Compound, System, Method, Remark, Result
"clean Ge(001)-2×1, strained by −3.0% in its plane", "neutral Bi atom on Ge's site, 1.20 nm² cell", HSE06-D3(BJ)//r2SCAN+rVV10, r2SCAN+rVV10 missed its lab check; includes a rearrangement of the surface, segregation energy from the ninth atomic layer to the top atomic layer (negative if favourable) -2.09 eV; segregation energy from the ninth atomic layer to the third atomic layer (under a dimer row) (negative if favourable) -0.44 eV
clean Si(001)-2×1 at an in-plane strain of +3.0%, "neutral Ga atom on Si's site, 2.51 nm² surface cell", rev-vdW-DF2//r2SCAN+rVV10, "r2SCAN+rVV10 missed its lab check; a bare dimer is flat rather than buckled in some state; a structure isn't fully relaxed; on this stretched face a flat dimer may be lower; the reference has a trapped carrier, so it depends on that one's depth", segregation energy from the ninth atomic layer to the top atomic layer (negative if favourable) -1.18 eV; segregation energy from the ninth atomic layer to the third atomic layer (between the dimer rows) (negative if favourable) -0.46 eV; segregation energy from the ninth atomic layer to the fourth atomic layer (between the dimer rows) (negative if favourable) -0.29 eV